First-principles data

Si(110) covered with hydrogen except at the reacting site, band of the bend of GeH bonded to Ge and two Si (2 modes per cell) at the reacting site after the step SiH3CH3(g) → SiH2CH3* + H* (at two bonded surface atoms (bare Ge and bare Ge)), in-plane cell area of 1.3 nm² / PBEsol (remark: the product may have lower forms) / intensity-weighted average harmonic wavenumber 548 cm-1
amorphous In-Ga-Zn oxide (In:Ga:Zn = 2:1:3), O atom (neighbours Zn at 1.85 Å (which has 3 O), Zn at 1.93 Å (4 O), In at 2.07 Å (5 O); 3.37 Å from the defect) at an O vacancy (charge +2; the missing O was bonded to 1 Ga and 3 Zn; nearest metals Zn at 2.3 Å, Zn at 2.4 Å, Zn at 2.6 Å, Ga at 3.0 Å and Zn at 3.4 Å), 1 eV broadening, energy scale calibrated to ZnO's measured peak / r2SCAN with half a core hole (remark: not checked against measurements; a learned potential made the glass) / oxygen K-edge photoabsorption cross section at peak 1 of 4 1.03 Mb / X-ray absorption cross-section σ at the 2nd of 4 O K-edge peaks 0.92 Mb / O K-edge NEXAFS cross section at the 3rd of 4 maxima 0.65 Mb / oxygen K-edge X-ray absorption cross section at peak 4 of 4 0.45 Mb
two-layer ZrSSe on ZrSe2 heterostructure in the AbC BaC stacking, with S-Zr-Se sequence from the bottom in the top layer, stacking sequence read from the bottom up, capital letters denote anions, lattice-matched by strain / LDA (remark: not checked against measurements; rough, as the gap is nearly or fully closed) / valence band edge referenced to the upper vacuum level -5.723 eV / E_CBM w.r.t. the vacuum above the top surface -5.578 eV
tetragonal strontium titanium oxide, Au substitutional on Ti (Au(Ti)), charge -1, atom: Au with 6 O at 1.99 to 2.34 Å, part of the defect / HSE06 ΔSCF on r2SCAN geometries (remark: such values missed their lab check, which had only other elements; the frozen core may make Au's shifts too large) / ΔEB(Au 4f) relative to Au_Ti (q = -3) 2.24 eV
P migration (outward) at RuAl(100) (Al termination), P coverage 1.4 nm⁻², outward, lowest-energy site at 2.15–4.3 Å depth → lowest-energy surface site / RPBE on rescaled rev-vdW-DF2 geometries (remark: not checked against measurements; metastable, as a structure with a displaced host atom lies over 1 eV lower; the saddle leads to a state with a displaced host atom; not the effective barrier, as the route passes a lower minimum that would trap the atom) / ETS − EIS without zero-point energy 0.08 eV
gaseous Cu(dmae)2⁺, cation of: bis(2-dimethylaminoethoxo)copper / ωB97M-V//ωB97X-D3(BJ) / ground state multiplicity M 1
α-cristobalite SiO2(101) with a single-silanol density of 4.9 nm⁻², band of the Si-O stretch of OH bonded to Si (2 modes per cell) at the reacting site before the step O-Ru(C5H5)* + H2O → O-Ru(OH)* + CpH (earlier: RuCp2 binds at O-H and loses Cp as CpH), in-plane cell area of 1.6 nm² / PBEsol / d_avg of the bonds involved in the stretching mode 1.637 Å
cubic Dy2O3 (dysprosium(III) oxide) (space group Ia-3, no. 206), Se substitutional on O (Se(O)), chemical potentials referenced to the elemental phases / HSE06 (remark: an unsure finite-size correction; the guest's 4f shell is frozen; not checked against measurements) / formation energy in the +6 charge state with the Fermi level at the valence band maximum -2.32 eV
monoclinic zirconium oxide, C–C defect pair (C(O)–C(O)), charge +1, spin 1/2, on the O site with 3 Zr at a mean 2.09 Å and the O site with 3 Zr at a mean 2.09 Å, about C1 symmetry, nucleus: Zr with 6 O at 2.04 to 2.29 Å and 1 C at 2.36 Å, 3.27 Å from the atom with the most spin / r2SCAN on HSE06 geometries / spin-up minus spin-down electron count in the atom's Voronoi cell 0.059 electrons
substitutional Ti on the W site of freestanding single-layer Janus WSSe (2H phase) / dielectric-dependent range-separated hybrid r2SCAN (remark: such values missed their lab check) / E(0/1−) - E_VBM 1.14 eV / E_CBM - E(0/1−) 1.63 eV / ε(0/-1) vs. vacuum -4.98 eV / E(1−/2−) - E_VBM 2.10 eV / E_CBM - E(1−/2−) 0.66 eV / ε(-1/-2) vs. vacuum -4.01 eV
reaction Rh(acac)(cod)* → Rh(CH3C(O)CHC(CH2)O)(cod)* + H* on Rh(111) precovered with 5.7 CO per nm², 1.57 nm² cell, acac: acetylacetonate, cod: 1,5-cyclooctadiene / optB88-vdW//rev-vdW-DF2 (remark: the same calculation in rev-vdW-DF2 missed its lab check on clean surfaces' barriers; any barrier to entering the layer is left out) / saddle-point energy with respect to the gaseous reactant -2.53 eV
cubic ordered In0.25Al0.75P (space group P-43m, no. 215), Na substitutional on In (Na(In)), ordered compound, μi set to the pure elements / r2SCAN with HSE06 band edges (remark: not checked against measurements) / formation energy ΔEf with the Fermi level at the center of the bandgap 2.40 eV / most stable charge state with the Fermi level at midgap -2 e
Si-O bond breaking by the H3PO4/H3O⁺ pair in the water-solvated Si(OSiH3)2(CH3)-OSiH3 cluster model of a low-dielectric-constant organosilicate, reactants plus 3 explicit H2O, preformed etchant complex conc. 1 M, direct non-adduct route / ωB97M-V/C-PCM//B3LYP-D4 (remark: this method missed its lab check) / effective activation Gibbs energy at 25 °C (maximum rise above the lowest preceding minimum, reactants included) 90.4 kJ/mol / log10 of the pseudo-first-order Eyring rate constant per bond in s⁻¹ at 25 °C and 1 mol/L preassociated etchant -3.0
underdense amorphous InGaZnO4 of density 5.53 g/cm³, In atom (bonded to 6 O; 3.75 Å from the defect) at an O vacancy with one H 2.7 Å away (charge -1; as H on metal; the missing O was bonded to 2 In and 1 Zn; the metals nearest to the vacant site are Zn at 1.7 Å, In at 1.7 Å, In at 2.3 Å, Zn at 3.2 Å and In at 3.3 Å) / LAK on r2SCAN geometries (remark: such values missed their lab check, which had only other elements; a learned potential made the glass; metals trap two of the electrons, and in HSE06 such forms are almost never as stable as charge +1) / quadrupole coupling constant C_Q of ¹¹⁵In 221 MHz
N on O's site in a stack of amorphous SiO2 between TaN(001) electrodes with 4.0 more O per nm², 9.5 Å from the electrode's outer plane at interface 1, in the amorphous SiO2, at a site bonded to 2 Si, 8.0×10¹³ per cm² / HSE06 (remark: one site in one model; not checked against measurements) / E_f(EF,electrode) relative to molecular N2 and molecular O2 5.25 eV
the reaction SiH2Cl2* → SiH2Cl* + Cl* on Ni/Si-terminated NiSi(111) precovered with 6.9 Cl per nm², 1.16 nm² cell / rev-vdW-DF2 (remark: this method missed its lab check on clean surfaces' barriers; the clean surface's value is doubtful; it binds differently on the clean surface) / ETS(covered) − ETS(clean), both relative to the gas phase 0.96 eV
hydroxylated α-Al2O3(0001), with 15.3 bridging OH per nm², band of the rock of CH3 bonded to Si (the 2nd highest in wavenumber of 3 such; 2 modes per cell) at the reacting site before the step O-SiMe3* + Al2Me6 → O-Al2Me5* + SiMe4 (earlier: SiMe3(NMe2) binds at O-H and loses NMe2 as HNMe2), 1.4 nm² cell / r2SCAN+rVV10 (remark: such values missed their lab check in r2SCAN+rVV10) / intensity-weighted average harmonic wavenumber 761 cm-1
amorphous In-Ga-Zn oxide (In:Ga:Zn = 4:1:1), In atom (bonded to 4 O at 2.05 to 2.11 Å), defect-free, quenched sample 7 / HSE06 on r2SCAN geometries (remark: such values missed their lab check, which had only other elements; a learned potential made the glass) / quadrupole coupling constant C_Q of ¹¹⁵In -231 MHz
adsorbate-free β-Si3N4(10-10), surface Si atom (bonded to 3 N, and to O of the adsorbate; 0.2 Å above the adsorbate-free surface's top heavy atom) beside intact adsorbed MeOH, surface concentration Γ = 0.76 nm⁻² / r2SCAN on r2SCAN+rVV10 geometries / ground-state Bader charge of Si 3.10 e / Bader charge on Si in the core-hole state, including the charge of the hole 3.13 e
gaseous LaPhCl2⁺, doublet, rearranged, cation of: dichloro(phenyl)lanthanum / ωB97X-D3(BJ) / Hirshfeld charge q(La) 0.93 e / partial charge per Cl atom (Hirshfeld) -0.26 e / Hirshfeld spin population on the La atom 0.02 / Hirshfeld spin population per Cl atom 0.00
bare bixbyite Y2O3(111) slab, etch step *YF + HF(g) → *YF-F + H (on 1 O) (HF splitting its H-F bond; once the site has reacted with 1 HF), simulation cell of 1.94 nm² / HSE06-D3(BJ)//r2SCAN+rVV10 / theoretical thin-slab energy gap before the reaction step, taking surface states into account 4.37 eV / pre-reaction highest occupied energy level of the slab with respect to vacuum -6.24 eV / LUMO level of the slab before the etch step (E_vac = 0) -1.86 eV / theoretical thin-slab band gap including surface states with the products adsorbed 4.39 eV
one Hf atom on free-standing monolayer h-BN with a 21.8° tilt boundary of pentagons and heptagons, with N-N bonds / r2SCAN+rVV10 (remark: this method missed its lab check; the highest hop lies on one face, not in the crossing) / relative energy of the permeation transition state (reference: isolated atom) -0.51 eV / energy at the through-sheet saddle point with respect to bulk hafnium 6.17 eV / energy difference between the penetration transition state and an adatom on the pristine sheet, positive if the transition state is higher 0.35 eV
amorphous phase of As2Se3, reaction As-Se + HF → As-F + H-Se of one molecule with one As-Se bond, attack on As bonded to 3 Se, cleaving one typical 2.4 Å bond to Se that bridges 2 As at 106° / r2SCAN+rVV10 (remark: not checked against measurements; a learned potential made the glass) / pre-reaction complex (PRC) formation energy from the free gas molecule and the empty glass host -0.34 eV
SiI2 adsorbed on Ru/Si-terminated CsCl-type RuSi(110) precovered with 10.3 Si per nm², in-plane cell area 0.97 nm² / rev-vdW-DF2 (remark: this method missed its lab check on clean surfaces) / ΔE_ads (negative for stable adsorption) -2.77 eV
B1 magnesium monoxide, Cu substitutional on Mg (Cu(Mg)), M_tot = 2 μ_B at q = +1, M_tot = 1 μ_B at q = 0 / HSE06 + one-dimensional multiphonon theory (remark: other routes probably dominate; such values missed their lab check badly, and real capture can be far faster) / direct nonradiative multiphonon hole capture cross section at T = 300 K, initial charge state 0 1.8e-19 cm² / direct nonradiative multiphonon hole capture cross section at T = 150 K, initial charge state 0 2.4e-19 cm² / direct nonradiative multiphonon hole capture cross section at T = 450 K, initial charge state 0 1.4e-19 cm² / Cp (300 K, direct multiphonon capture, defect charge q = 0 before capture) 1.4e-12 cm³/s / local Arrhenius activation energy of the cross-section for capturing a hole at charge 0, near 300 K -0.01 eV
gaseous SbF2Br, name: bromodifluoroantimony / binary-encounter-Bethe (BEB) theory on G0W0 levels//ωB97X-D3(BJ) (remark: not checked against measurements) / electron energy at the peak of the ionisation cross section 78 eV
bilayer of BiTeBr (Te-Bi-Br from the bottom) in AbC AbC stacking, atomic planes listed from the bottom, A/B/C for anions and a/b/c for cations / r2SCAN+rVV10 (remark: not checked against measurements) / theoretical band gap Eg 1.20 eV
amorphous gallium-zinc oxide (1:5 Ga:Zn), O atom (bonded to 2 Ga and 1 Zn; 2.77 Å from the defect) (the higher in shift of 2 such) at an O vacancy holding two H (charge 0; as two H on metals; the missing O was bonded to 1 Ga and 3 Zn; nearest metals Zn at 1.6 Å, Ga at 2.0 Å, Zn at 2.2 Å, Zn at 2.3 Å and Ga at 3.3 Å) / r²SCAN (remark: not checked against measurements; a learned potential made the glass; with the core hole its sign may differ) / initial-state ΔBE(O 1s) vs. the O mean in the defect-free film 0.05 eV / ΔEB(O 1s, initial state) with respect to the same site in the defect-free cell -0.09 eV
TiSi (space group Pnma), Be on Ti's site, rich limits set by the pure elements or spontaneous vacancies, ignoring other compounds / PBEsol on r2SCAN geometries (remark: not checked against measurements) / dissolution energy of Be from bulk Be (Ti-rich) 3.37 eV / dissolution energy of Be from bulk Be (Si-rich) 1.66 eV
polar orthorhombic (Pca21) Hf0.5Zr0.5O2 with Sc on 3.12% of the cation sites and P on 3.12% of the cation sites, stress-free, one quasi-random Hf15Zr15ScPO64 cell, uniform polarization reversal with the polar and spacer layers swapping roles / r²SCAN (remark: not checked against measurements) / energy difference between the reversed and initial states at fixed dopant positions -5.1 meV per formula unit / ferroelectric polarization Ps along c, half of the total reversal 2P_s 45.7 μC cm⁻²
wurtzite GaN co-doped with Sr (25% of cation sites) and Hf (25% of cation sites), zero stress, single Ga24Sr12Hf12N48 SQS, lowest-energy unconstrained switching path found, 48 f.u. reversed / HSE06 on r2SCAN+rVV10 geometries (remark: the saddle is unconfirmed) / theoretical band gap Eg (at the transition state) 2.11 eV
(110) face of AlAs, otherwise bare, reaction AsH3(g) + Cl* → AsH2* + HCl(g) (exchange with a surface group; the molecule's H atom bonds to the surface group's Cl atom, and the rest of the molecule stays on the surface) at a surface Al atom, H on an adjacent As atom, 1.36 nm² surface cell / r2SCAN+rVV10 / ZPE correction to the pre-reaction adsorption energy 0.06 eV / ZPE contribution to ΔE_rxn (separated products relative to separated reactants) -0.03 eV